formula	symmetry	system	theory	remark	result
alpha-silicon nitride	P31c	B replacing Si (site 2 of 2), sublattice concentration 1/12	DFT-PBEsol	doubtful: it includes the strain energy of another functional's geometry	substitution energy 2.51 eV
WMoO6	Pm	-	LAK	doubtful: it includes the strain energy of another functional's geometry	formation energy -2.25 eV/atom